Simulation summary

With GFN1-xTB (tight binding), we obtain for Mo4S4Se3Te in P1, No. 1 (remark: doubtful: it relaxed to a cell whose proportions differ from the given one's by over 8%) a calculated widest gap near the Fermi level of 0.811 eV and a calculated gap between filled and empty levels of 0.811 eV.